Simulation summary

## hydroxylated (0001) surface of hexagonal La2O3 with 10.0 OH groups per nm², surface O atom (bonded to H and 2 La, and to Zr of the adsorbate; level with the adsorbate-free surface's top heavy atom) beside the adsorbed product of the step O-H* + O-Zr(NMe2)3* → (O)2Zr(NMe2)2* + HNMe2 (earlier: Zr(NMe2)4 binds at O-H and loses NMe2 as HNMe2), areal coverage of 0.83 per square nanometer
r2SCAN on r2SCAN+rVV10 geometries results
remark: one of several forms of this termination; the surface is metastable, as it has a lower form; the product may have lower forms
atoms-in-molecules (AIM) charge on O in the ground state: -1.36 e

## MgZn7Se8 [F-43m], Br on Se's site, an ordered alloy, on the 16e site with 3 Zn + 1 Mg neighbours at a mean 2.47 Å
HSE results
shortest Br–Mg bond length, q = +1: 2.59 Å
Br off-site displacement, q = +1: 0.02 Å

## amorphous Si3N4 with 4.3 NH2 and 4.3 NH per nm², band of the C-H stretch of CH3 bonded to N (the 2nd highest in wavenumber of 3 such; one mode per cell) at the reacting site after the step N-H* + Hf(NMe2)4 → N-Hf(NMe2)3* + HNMe2, 1.2 nm² cell
GGA-PBEsol results
remark: not checked against measurements; one small patch, and a learned potential made the glass; the product may have lower forms; rough, from few k-points
integrated IR absorption intensity per cell, summed over both in-plane polarisations: 60 km/mol

## O-deficient site (V_O) with added N close to the a-Al2O3/a-InGaZn4O7 interface, 1.9 Å into the a-Al2O3 from interface 1
TASK results
remark: one site in one model; a metastable level in HSE06; the glass itself may hold the carrier; the defect moves or rebonds away from this site; includes a wider rearrangement of the stack; its depth differs with its charge; the same calculation in HSE06 missed its lab check
thermodynamic charge-state transition energy (+2/+1) measured from the valence band top of amorphous InGaZn4O7: 0.62 eV

## CoSi [P213], B20 structure, in shear on (001) along [100], other stresses relaxed
r²SCAN results
volume strain ε_V under 1.4% applied shear strain: 0.0 %
volume strain ε_V under 3.5% applied shear strain: 0.1 %
volume strain ε_V under 7% applied shear strain: 0.3 %
volume strain ε_V under 10.5% applied shear strain: 0.5 %
volume strain ε_V under 14% applied shear strain: 1.0 %
volume strain ε_V under 17.5% applied shear strain: 1.5 %

## wurtzite AlN [P63mc], B on Al's site next to Hf on Al's site, in its lowest form at each charge
HSE results
remark: not checked against measurements
formation energy change ΔE_form at the VBM for defect charge +1 and a -1.5% hydrostatic change in cell volume: -51 meV
formation energy change ΔE_form at the VBM for defect charge +1 and a +1.5% hydrostatic change in cell volume: 50 meV
change in defect formation energy at -2% biaxial strain in the (001) plane for charge state +1, with the Fermi level at the VBM: -186 meV
change in defect formation energy at +2% biaxial strain in the (001) plane for charge state +1, with the Fermi level at the VBM: 152 meV
formation energy at -1% strain under [100] uniaxial stress relative to the unstrained crystal, charge state +1, energetically most favourable orientation, Fermi level at the valence band maximum: -44 meV
formation energy at +1% strain under [100] uniaxial stress relative to the unstrained crystal, charge state +1, energetically most favourable orientation, Fermi level at the valence band maximum: 18 meV

## Rh2Si [Pnma], Co2Si-type, b < a < c, uniaxial tension along [010], all other stress components relaxed
GGA-PBEsol results
remark: not checked against measurements; in r2SCAN an instability sets in before the peak
engineering strain at the peak of the tensile stress–strain curve: 15.7 %

## perovskite SrZrO3 with 1 Al for Zr and 1 F for O in 8 formula units, lowest arrangement found, stress-free, space group P1, pseudocubic axes a ≤ b ≤ c
PBEsol on r2SCAN+rVV10 geometries results
remark: not checked against measurements
average strontium Born charge along a: 2.50 e
mean Born effective charge Z*_bb of Sr: 2.52 e
mean Z*_cc(Sr): 2.52 e
average zirconium Born charge along a: 5.78 e
mean Born effective charge Z*_bb of Zr: 5.78 e
mean Z*_cc(Zr): 5.68 e

## the reaction NiCp(NO)* → Ni(NO)* + (Cp)* on Ni-terminated δ-Ni2Si(100) (axes b < a < c) precovered with 4.8 I per nm², 1.05 nm² cell
RPBE//rev-vdW-DF2 results
remark: the saddle has no imaginary mode on a rigid slab
saddle-point energy with respect to the gaseous reactant: 1.67 eV

## gaseous ZrCl(OMe), name: chloro(methoxo)zirconium
binary-encounter-Bethe (BEB) theory on G0W0 levels//ωB97X-D3(BJ) results
remark: not checked against measurements; a ground state's spin is unsure
50 eV total electron ionisation (EI) cross-section: 13.6 Å²
70 eV total electron ionisation (EI) cross-section: 14.1 Å²
100 eV total electron ionisation (EI) cross-section: 13.6 Å²
200 eV total electron ionisation (EI) cross-section: 10.6 Å²
500 eV total electron ionisation (EI) cross-section: 6.18 Å²
1000 eV total electron ionisation (EI) cross-section: 3.73 Å²

## amorphous oxide with a metal composition of In:Ga:Zn = 10:1:1, O atom (bonded to 2 In and 1 Ga; 3.01 Å from the defect) at an O vacancy (charge +2; the missing O was bonded to 4 In; nearest metals In at 2.3 Å, In at 2.5 Å, In at 2.5 Å, In at 3.1 Å and In at 3.6 Å)
r²SCAN results
remark: not checked against measurements; a learned potential made the glass; without the cell's charged background, about 0.2 eV higher per unit of positive charge; with the core hole its sign may differ
ΔE_B(O 1s, initial state) with respect to the pristine-film O average: 0.35 eV
initial-state contribution to the O 1s binding energy shift, referenced to the same atom with no defect present: 0.42 eV

## the aqueous oxidation of the Si-Si bond of SiF2-Si on an edge of a ten-atom cage cut from silicon and capped with H, as on a (100) face (a cluster model of silicon) by ClO⁻, 3 further explicit waters, etchant at 1 mol/L, one-step oxidation
ωB97M-V/SMD//B3LYP-D4 results
remark: this method missed its lab check; in ωB97M-V/SMD it lies below a neighboring minimum, so is no barrier from that side
Gibbs energy of the transition state relative to the separated reactants (2 Si-O bonds form, Si-Si breaks and O-Cl breaks, 25 °C): 32.1 kJ/mol

## a-In-Zn-O (cation ratio In:Zn = 2:1), O atom (bonded to 3 In; to 4 In without the defect; 2.30 Å from the defect) at an O vacancy (charge +2; the missing O was bonded to 3 In; nearest metals In at 2.1 Å, In at 2.5 Å, In at 2.8 Å, Zn at 3.0 Å and Zn at 3.3 Å)
HSE06 on r2SCAN geometries results
remark: such values missed their lab check; a learned potential made the glass; includes a lasting rearrangement of the glass
¹⁷O quadrupolar coupling constant C_Q: 3.82 MHz

## ZrSiO4 [I41/amd], vacancy of O next to a vacancy of Si, charge -3, spin 1/2, about Cs symmetry, nucleus: Si with 4 O at 1.63 to 1.64 Å, 2.93 Å from the atom with the most spin
DD-PBE0 on HSE06 geometries results
remark: the isotropic part lacks core polarization
²⁹Si a_iso: -39.6 MHz
²⁹Si dipolar hyperfine coupling T (A∥ = a_iso + 2T): -0.60 MHz

## monoclinic (P21/c) HfO2 with Y on 3.12% of the cation sites and F on 1.56% of the anion sites, stress-free, one quasi-random Hf31YO63F cell
r²SCAN results
remark: not checked against measurements
average high-frequency dielectric constant ε_∞: 4.50

## platinum dialuminide [Fm-3m], freestanding [100]-oriented nanowire, 0.82 nm in diameter,, 18 atoms/cell, cell formula Al12Pt6, 300 K, I ∥ wire axis
RPBE on rescaled r2SCAN geometries results
remark: not checked against measurements
ballistic Landauer conductance: 3.96 G₀
ballistic conductance per unit area: 0.573 ×10¹⁵ S/m²
ballistic conductance per unit area relative to bulk: 0.638
conductivity ratio σ/σ_bulk assuming equal, constant relaxation times: 0.384

## (111) superlattice composed of the perovskites BaTiO3 and BaSnO3, repeat unit of 3 then 1 cation planes, zero applied stress, C2 symmetry, axes a ≤ b ≤ c of the pseudocubic cell
r2SCAN+rVV10 results
remark: this method missed its lab check; functionals disagree on whether it's polar; the cell is polar, so this may be a frozen ferroelectric's response
soft-mode frequency along the a axis: 46 cm-1
soft TO mode frequency for E ∥ b: 46 cm-1
soft-mode wavenumber along c: 46 cm-1
relative contribution of the soft mode to the lattice dielectric constant along a: 0.96
proportion of the ionic dielectric response along b arising from the soft phonon: 0.39
relative contribution of the soft mode to the lattice dielectric constant along c: 0.39

## reaction Co(tmeda)Cl2* → Co(tmeda)Cl* + Cl* on Si-terminated CoSi2(111), tmeda: tetramethylethylenediamine
RPBE//rev-vdW-DF2 results
intrinsic activation energy of the surface step, from the adsorbed reactant: 0.07 eV
saddle-point energy with respect to the gaseous reactant: -0.23 eV

## hexagonal boron nitride, defect pair of a Mg atom occupying a B lattice site and a N antisite on the B site, at the measured lattice, charge +2, C1 symmetry, atom: the defect's N, with 3 N as neighbours
r²SCAN results
on-site IFC along the stiffest principal axis (rest of the lattice fixed): 72.7 eV/Å²
on-site force constant along the intermediate principal axis (all other atoms fixed): 54.4 eV/Å²
on-site force constant along the softest direction (all other atoms fixed): 19.9 eV/Å²

## bare monoclinic ZrO2(-111), F atom (bonded to Xe) of intact adsorbed XeF2, coverage 0.75 per nm²
PBEsol ΔSCF on r2SCAN+rVV10 geometries results
remark: its lab check passed, but had no case like this; at best metastable, as a reacted form is lower; less sure, as electrons probably drifted into a level that the hole pulls down
F 1s core-level binding energy (CLBE, from the surface's pre-adsorption vacuum level, aligned to one measured peak): 690.29 eV

## reaction Ni(EtCp)2* → Ni(cyclo[C(CHCH3)CHCHCHCH])(EtCp)* + H* on Ni/Si-terminated NiSi(111) precovered with 5.2 Cl per nm², surface cell area 1.54 nm²
harmonic transition-state theory on optB88-vdW//rev-vdW-DF2 results
remark: the same calculation in rev-vdW-DF2 missed its lab check on clean surfaces' barriers; the layer rearranges into a higher form than its reference, and a lower one may exist; the search may have missed a lower arrangement of the layer; any barrier to entering the layer is left out; may be too fast, as any rise to the separated fragments isn't counted
log10(reaction probability per collision from the gas) at 300 °C, site blocking by the layer ignored: -0.4

## amorphous oxide with a metal composition of In:Ga:Zn = 3:1:1, O atom (bonded to 3 In and 1 Zn at 1.90 to 2.35 Å), defect-free, melt-quenched sample 7
r2SCAN with semicore states results
remark: such values missed their lab check; a learned potential made the glass; the sign means little, as η is near 1
¹⁷O quadrupolar coupling constant C_Q: 3.14 MHz

## the gas-phase dissociation TeCl(NEt2)⁻ → TeCl⁻ + NEt2
ωB97M-V//ωB97X-D3(BJ) results
remark: not checked against measurements
E_diss at 0 K: 1.09 eV

## polar orthorhombic (Pca21) HfO2 with Mg on 6.25% of the cation sites and Mo on 6.25% of the cation sites, stress-free, one quasi-random Hf28Mg2Mo2O64 cell, uniform polarization reversal with oxygen crossing the cation planes, through Pbcm
r2SCAN+rVV10 results
remark: this method missed its lab check; real films switch at far lower fields
intrinsic coercive field from the maximum slope of the switching path, forward: 16.6 MV/cm
intrinsic coercive field from the maximum slope of the switching path, backward: 15.6 MV/cm